Calculated properties

PBEsol predicts that the band of the O-H stretch of OH bonded to Si (one mode per cell) at the reacting site before the step Hf-O-H* + TiCl4 → Hf-O-TiCl3* + HCl (earlier: HfCl4 binds at O-H and loses Cl as HCl, then H2O replaces the grafted group's Cl with OH, releasing HCl (three times)) on α-cristobalite SiO2(101) with 4.9 single silanols per nm² (1.6 nm² cell) has a mean length of the bonds involved in the stretch of 0.975 Å.